Calculated properties

[r2SCAN+rVV10] Mo3Te4 [R-3]: density ρ = 7.40 g cm⁻³, energy relative to competing phases = -29 meV atom⁻¹, atomization energy per atom = 4.29 eV per atom, N(E_F) = 0.37 per eV per atom
[r2SCAN+U] V7NbF16 [Immm]: G = 18 GPa, E-modulus = 52 GPa